fcc Cu(111) with one adsorbed Si atom per cell, 89 Å² surface cell by r²SCAN (remark: not checked against measurements) → share of surface-reflected electrons that conserve k∥ 0.49, interband share of electron reflection 0.00
corundum (Al2O3), Ca(Al) defect, net magnetization 2 μB (q = +1), 1 μB (q = 0) by HSE → mass-weighted displacement ΔQ between charge states +1 and 0 1.63 amu^½ Å, largest shift in atomic position between the relaxed +1 and 0 charge states 0.16 angstrom